r2SCAN+U predicts that Ba2Mn3(SeO3)6 (space group P21/c, monoclinic) has a magnetic moment of 0.0 μB per atom.
r2SCAN+U predicts that Ni2Fe3V(PO4)6 (space group R3, rhombohedral) has a bulk over shear modulus of 2.36, a longitudinal sound speed of 8.00 km/s, a transverse sound speed of 4.16 km/s, a mean sound speed of 4.65 km/s, a Debye temperature of 608 K and a minimum lattice thermal conductivity of 1.7 W/(m K).
r2SCAN meta-GGA predicts that TiVMoRh (space group P4mm, tetragonal) has an interband ε2 (0.5 eV) of 97, an interband ε2 (0.75 eV) of 64, an interband ε2 (1 eV) of 56, an interband ε2 (1.25 eV) of 56, an interband ε2 (1.5 eV) of 67 and an interband ε2 (2 eV) of 34.
HSE06 hybrid DFT predicts that KBrF (space group I4/mmm, tetragonal) has a calculated band gap of 3.2 eV.